DFT results

rev-vdW-DF2//r2SCAN+rVV10 gives the reaction Hacac → acac* + H* (by O-H scission, opening one of the surface's Si-O bonds; Hacac = acetylacetone (enol)) on amorphous SiO2 with 4.1 OH per nm² (1.45 nm² cell) (remark: r2SCAN+rVV10 missed its lab check on barriers; one patch of a glass that a learned potential made; the slab has a lower form) an activation barrier (from the adsorbed state) of 1.42 eV and a transition-state energy (relative to the separated reactants) of 0.36 eV.